DFT results

r²SCAN+rVV10 predicts that AgCuSnTe3(001) (P21/m) has a surface energy γ of 0.29 J/m^2.